Simulation summary

Compound	Symmetry	Functional	Computed band gap [eV]
rhombohedral Sc2SeP	R3m, rhombohedral	r²SCAN	0.00